DFT results

We ran r²SCAN on Sr2GaMoO5N (Cc) and found that its magnetic moment is 0.00 μB per atom.
We ran r²SCAN on Ni$_3$InSnS$_2$ (nickel indium tin sulfide) (R-3m, rhombohedral) and found that its magnetic moment is 0.00 μB per atom.
When KMg$_2$HTe$_2$ (P4/mmm, tetragonal) is calculated with r²SCAN+rVV10, the magnetic moment is 0.00 μB per atom.
When Li$_2$CuN (lithium copper nitride) (P-3m1, trigonal) is calculated with r²SCAN, the magnetic moment is 0.00 μB per atom.
When PtSnTe (platinum tin telluride) (Pbca, orthorhombic) is calculated with BEEF-vdW, the magnetic moment is 0.00 μB per atom.
When InZr$_2$N$_2$ (indium zirconium nitride) (P4/nmm, tetragonal) is calculated with r²SCAN, the magnetic moment is 0.00 μB per atom.
We ran r²SCAN on strontium germanate (P-1, triclinic) and found that its magnetic moment is 0.00 μB per atom.
We ran r²SCAN on Ca$_3$Y$_2$Ti$_3$O$_{12}$ (calcium yttrium titanium oxide) (Ia-3d, cubic) and found that its magnetic moment is 0.00 μB per atom.